DFT results

The (111) surface of Sr (Im-3m) (10.8 Å film) was studied in PBEsol+D3(BJ), where its electronic density of states near the Fermi level (within about 0.2 eV) equals 1.478 states/eV per atom.
Within r2SCAN, Te substituting for Ta (site 1 of 2) in 4Hb-TaS2 (P63/mmc) (8.33% Te) is found to have an electronic density of states near the Fermi level (within about 0.4 eV) of 0.522 states/eV per atom.
A Co-for-Fe substitution (Co_Fe) in a sheet of F6FeY (16.7% Co) was studied in HSE12, where its E_vac − E_CBM equals 6.22 eV.
A neutral missing Al atom (v_Al) (8-fold site) in Al3Cu2Ir2Ru3 (No. 2) (30-atom cell) was studied in HSE06, where its electronic density of states near the Fermi level (within about 0.4 eV) equals 0.654 states/eV per atom.
Within LDA, Al5Mn (No. 189) is found to have a calculated gap between the highest occupied and lowest unoccupied levels of 0.000 eV.
Within PBEsol, the NSc3Si (100) surface (No. 127) (12.1 Å film) is found to have an electronic density of states near the Fermi level (within about 0.2 eV) of 0.924 states/eV per atom.
Within r2SCAN, AlCuNiZr (No. 216) is found to have an a of 6.139 Å.
Within PBEsol, the (11-20) surface of C40 TaSi2 (P6422) (10.3 Å film) is found to have a workfunction of 4.31 eV. In experiments on TaSi2 (P6222), the work function is 4.71 eV (298 K).
Within r2SCAN+D3(BJ)-ATM, Sb substituting for Y in YSi2 (P6/mmm) (1 in 8) (remark: doubtful) is found to have a substitution energy of 4.73 eV.
Within HSE06+D3(BJ), Lu substituting for W in 2H-WS2 (P63/mmc) (1 in 8) (remark: doubtful: the cell isn't fully relaxed) is found to have a calculated largest spacing between adjacent energy levels near the Fermi level of 0.552 eV and a calculated gap between the highest occupied and lowest unoccupied levels of 0.000 eV. In the lab, undoped WS2 (2H, P63/mmc) shows a band gap of 1.3 eV (bulk).
Within PET-OMat-S (machine-learned potential), LaCoNiGa5 (Imm2) is found to have an E_form of -0.48 eV atom⁻¹.
AsIrTe (No. 29) was studied in r2SCAN0, where its calculated electronic band gap equals 2.37 eV.
A (10-10) surface slab of CoFe3Ta2 (about 12 Å thick (on the ordered crystal's own axes)) was studied in PBEsol, where its magnetic moment per atom equals 0.63 Bohr magnetons per atom.
A neutral missing Ni atom (v_Ni) in Ni2PdSc (No. 123) (32-atom cell) was studied in r2SCAN (remark: doubtful), where its cell spin magnetic moment equals 3.905 Bohr magnetons.
the NbSbTi2 (110) surface (No. 123) (7.3 Å film) was studied in r2SCAN+SOC, where its workfunction equals 4.21 eV.
Within HSE06, a neutral missing Nb atom (v_Nb) in CuNbSe2 (No. 186) (32-atom cell, from the pure elements) (remark: doubtful: it includes the strain energy of another functional's geometry) is found to have a formation energy of 3.80 eV.
MoSe2Te2Ti (No. 156) was studied in r2SCAN+rVV10, where its a equals 3.518 Å and its c-axis length equals 13.47 Å.
Within PBEsol, the (11-20) surface of MgAlB4 (P6/mmm) (4.5 Å film) is found to have an electronic density of states near the Fermi level (within about 0.2 eV) of 0.291 states/eV per atom.
H8Np3Y (No. 221) was studied in PBEsol, where its density ρ equals 9.754 g cm⁻³, its average nearest-neighbor distance equals 2.224 Å, its a equals 5.162 Å, its average distance from Np to its 8 nearest neighbors equals 2.241 Å and its average distance from Y to its 8 nearest neighbors equals 2.218 Å.
Neutral interstitial Al (Al_i) in Al3Pd5 (No. 193) (32-atom cell) was studied in r2SCAN (remark: doubtful: the average over energy may be far from the value at the Fermi level itself, and can even change the other way), where its electronic density of states near the Fermi level (within about 0.4 eV) equals 0.281 states/eV per atom.
A neutral missing Mg atom (v_Mg) (next to 10 Mg and 2 Y) in Mg14MnY (No. 187) (32-atom cell, from the pure elements) was studied in AM05 (remark: doubtful: it includes the strain energy of another functional's geometry), where its formation energy equals 0.90 eV.
Within r2SCAN, the BaFLaS2 (100) surface (No. 129) (8.3 Å film) is found to have an average nearest-neighbor distance of 2.639 Å, a slab thickness between the outermost nuclei of 6.599 Å and a shortest interatomic distance of 2.462 Å.
Within r2SCAN, Fe substituting for Ru (8-fold site) in Ru2RhCoAl4 (R3m) (1 in 8) (remark: doubtful) is found to have a substitution energy of 0.97 eV.
AsF5K2O (No. 107) was studied in HSE06, where its density ρ equals 3.029 g cm⁻³, its average nearest-neighbor distance equals 2.012 Å, its a equals 5.698 Å, its c-axis length equals 8.920 Å and its average distance from K to its 12 nearest neighbors equals 2.974 Å.